Calculated properties

Within r2SCAN, cubic GaLiNiZr (F-43m) is found to have a highest lattice vibrational frequency of 450 cm⁻¹, a frequency of the highest longitudinal optical (LO) mode at the Γ point of 444 cm⁻¹, a centroid of the phonon DOS of 236 cm⁻¹, a Debye temperature θD from the average phonon frequency of 453 K, a width of the widest forbidden frequency range between phonon bands of 184 cm⁻¹ and a ZPE of 43.9 meV/atom.

Within r2SCAN+rVV10, Cs3TaS4 (Pnma) is found to have a highest lattice vibrational frequency of 444 cm⁻¹, a frequency of the highest longitudinal optical (LO) mode at the Γ point of 444 cm⁻¹, a centroid of the phonon DOS of 148 cm⁻¹, a Debye temperature θD from the average phonon frequency of 283 K, a width of the widest forbidden frequency range between phonon bands of 225 cm⁻¹ and a ZPE of 27.5 meV/atom.

Within r2SCAN+rVV10, monoclinic ordered MnSe1.5S0.5 (Pm) is found to have a highest lattice vibrational frequency of 334 cm⁻¹, a centroid of the phonon DOS of 184 cm⁻¹, a Debye temperature θD from the average phonon frequency of 354 K, a width of the widest forbidden frequency range between phonon bands of 7 cm⁻¹, a ZPE of 34.3 meV/atom and a specific heat cv at 298 K of 0.366 kJ/(kg K).

Within r2SCAN, trigonal CaF6Zn2 (P-31m) is found to have a highest lattice vibrational frequency of 491 cm⁻¹, a frequency of the highest longitudinal optical (LO) mode at the Γ point of 491 cm⁻¹, a centroid of the phonon DOS of 252 cm⁻¹, a Debye temperature θD from the average phonon frequency of 483 K, a width of the widest forbidden frequency range between phonon bands of 0 cm⁻¹ and a ZPE of 46.9 meV/atom.

monoclinic MgS7Y4 (Cm) was studied in r2SCAN, where its highest lattice vibrational frequency equals 363 cm⁻¹ and its frequency of the highest longitudinal optical (LO) mode at the Γ point equals 363 cm⁻¹.

Ba4Te3Se (Cmmm) was studied in r2SCAN+rVV10, where its highest lattice vibrational frequency equals 150 cm⁻¹, its frequency of the highest longitudinal optical (LO) mode at the Γ point equals 150 cm⁻¹, its centroid of the phonon DOS equals 85 cm⁻¹, its Debye temperature θD from the average phonon frequency equals 163 K, its width of the widest forbidden frequency range between phonon bands equals 0 cm⁻¹ and its ZPE equals 15.8 meV/atom.

Ba2ZnSbAs (P21/m) was studied in r2SCAN+rVV10, where its highest lattice vibrational frequency equals 267 cm⁻¹, its frequency of the highest longitudinal optical (LO) mode at the Γ point equals 267 cm⁻¹, its centroid of the phonon DOS equals 105 cm⁻¹, its Debye temperature θD from the average phonon frequency equals 201 K, its width of the widest forbidden frequency range between phonon bands equals 69 cm⁻¹ and its ZPE equals 19.5 meV/atom.

tetragonal CoMg14O16V (P4/mmm) was studied in r2SCAN+U, where its highest lattice vibrational frequency equals 692 cm⁻¹, its frequency of the highest longitudinal optical (LO) mode at the Γ point equals 686 cm⁻¹, its centroid of the phonon DOS equals 390 cm⁻¹, its Debye temperature θD from the average phonon frequency equals 748 K, its width of the widest forbidden frequency range between phonon bands equals 0 cm⁻¹ and its ZPE equals 72.5 meV/atom.

triclinic Cl4LiV (P-1) was studied in r2SCAN+U+rVV10, where its highest lattice vibrational frequency equals 411 cm⁻¹, its frequency of the highest longitudinal optical (LO) mode at the Γ point equals 411 cm⁻¹, its centroid of the phonon DOS equals 209 cm⁻¹, its Debye temperature θD from the average phonon frequency equals 401 K, its width of the widest forbidden frequency range between phonon bands equals 0 cm⁻¹ and its ZPE equals 38.9 meV/atom.

CsXeF7 (P213) was studied in r2SCAN, where its highest lattice vibrational frequency equals 568 cm⁻¹, its frequency of the highest longitudinal optical (LO) mode at the Γ point equals 568 cm⁻¹, its centroid of the phonon DOS equals 239 cm⁻¹, its Debye temperature θD from the average phonon frequency equals 459 K, its width of the widest forbidden frequency range between phonon bands equals 94 cm⁻¹ and its ZPE equals 44.5 meV/atom.

monoclinic Ag2F14ZnZr2 (C2/m) was studied in r2SCAN, where its highest lattice vibrational frequency equals 639 cm⁻¹ and its frequency of the highest longitudinal optical (LO) mode at the Γ point equals 637 cm⁻¹.

orthorhombic C6H8MnN8O4 (Pnnm) was studied in r2SCAN+rVV10 (remark: has imaginary modes), where its highest lattice vibrational frequency equals 3470 cm⁻¹ and its frequency of the highest longitudinal optical (LO) mode at the Γ point equals 3470 cm⁻¹.

monoclinic Al2Fe3O12Si3 (Cc) was studied in r2SCAN+U, where its highest lattice vibrational frequency equals 1040 cm⁻¹, its centroid of the phonon DOS equals 465 cm⁻¹, its Debye temperature θD from the average phonon frequency equals 892 K, its width of the widest forbidden frequency range between phonon bands equals 167 cm⁻¹, its ZPE equals 86.5 meV/atom and its specific heat cv at 298 K equals 0.669 kJ/(kg K).

SrLa2HfO6 (R3) was studied in r2SCAN, where its highest lattice vibrational frequency equals 647 cm⁻¹, its frequency of the highest longitudinal optical (LO) mode at the Γ point equals 639 cm⁻¹, its centroid of the phonon DOS equals 279 cm⁻¹, its Debye temperature θD from the average phonon frequency equals 535 K, its width of the widest forbidden frequency range between phonon bands equals 39 cm⁻¹ and its ZPE equals 51.9 meV/atom.

Within r2SCAN+rVV10, rhombohedral ordered HgTe0.8S0.2 (R3m) (remark: may be too low, without LO-TO splitting) is found to have a highest lattice vibrational frequency of 247 cm⁻¹.

Within r2SCAN, Ba3Sc4O9 (R-3) is found to have a highest lattice vibrational frequency of 725 cm⁻¹, a centroid of the phonon DOS of 299 cm⁻¹, a Debye temperature θD from the average phonon frequency of 574 K, a width of the widest forbidden frequency range between phonon bands of 0 cm⁻¹, a ZPE of 55.6 meV/atom and a specific heat cv at 298 K of 0.445 kJ/(kg K).

Within r2SCAN, orthorhombic Ca3Cu2O5 (Immm) is found to have a highest lattice vibrational frequency of 681 cm⁻¹, a frequency of the highest longitudinal optical (LO) mode at the Γ point of 681 cm⁻¹, a centroid of the phonon DOS of 299 cm⁻¹, a Debye temperature θD from the average phonon frequency of 574 K, a width of the widest forbidden frequency range between phonon bands of 0 cm⁻¹ and a ZPE of 55.7 meV/atom.

Within r2SCAN+rVV10, orthorhombic AuO4S (Pbca) is found to have a highest lattice vibrational frequency of 1330 cm⁻¹.

monoclinic GdLiO12P4 (C2/c) was studied in r2SCAN, where its highest lattice vibrational frequency equals 1342 cm⁻¹, its frequency of the highest longitudinal optical (LO) mode at the Γ point equals 1330 cm⁻¹, its centroid of the phonon DOS equals 528 cm⁻¹, its Debye temperature θD from the average phonon frequency equals 1012 K, its width of the widest forbidden frequency range between phonon bands equals 107 cm⁻¹ and its ZPE equals 98.1 meV/atom.

Within r2SCAN, monoclinic B2Ba2CaO6 (C2/m) is found to have a highest lattice vibrational frequency of 1330 cm⁻¹, a frequency of the highest longitudinal optical (LO) mode at the Γ point of 1329 cm⁻¹, a centroid of the phonon DOS of 443 cm⁻¹, a Debye temperature θD from the average phonon frequency of 850 K, a width of the widest forbidden frequency range between phonon bands of 259 cm⁻¹ and a ZPE of 82.4 meV/atom.

cubic N12OP6Zn4 (I-43m) was studied in r2SCAN, where its highest lattice vibrational frequency equals 1156 cm⁻¹, its frequency of the highest longitudinal optical (LO) mode at the Γ point equals 1156 cm⁻¹, its centroid of the phonon DOS equals 557 cm⁻¹, its Debye temperature θD from the average phonon frequency equals 1068 K, its width of the widest forbidden frequency range between phonon bands equals 25 cm⁻¹ and its ZPE equals 103.6 meV/atom.

Cu7Si (Fm-3m) was studied in r2SCAN, where its highest lattice vibrational frequency equals 287 cm⁻¹, its centroid of the phonon DOS equals 177 cm⁻¹, its Debye temperature θD from the average phonon frequency equals 340 K, its width of the widest forbidden frequency range between phonon bands equals 0 cm⁻¹, its ZPE equals 32.9 meV/atom and its specific heat cv at 298 K equals 0.395 kJ/(kg K).

τ-H2O8P2Zr was studied in r2SCAN, where its highest lattice vibrational frequency equals 3633 cm⁻¹, its centroid of the phonon DOS equals 676 cm⁻¹, its Debye temperature θD from the average phonon frequency equals 1297 K, its width of the widest forbidden frequency range between phonon bands equals 2304 cm⁻¹, its ZPE equals 125.7 meV/atom and its specific heat cv at 298 K equals 0.683 kJ/(kg K).

Within r2SCAN+U, trigonal AlF6InV (P312) is found to have a highest lattice vibrational frequency of 635 cm⁻¹, a frequency of the highest longitudinal optical (LO) mode at the Γ point of 635 cm⁻¹, a centroid of the phonon DOS of 291 cm⁻¹, a Debye temperature θD from the average phonon frequency of 559 K, a width of the widest forbidden frequency range between phonon bands of 59 cm⁻¹ and a ZPE of 54.2 meV/atom.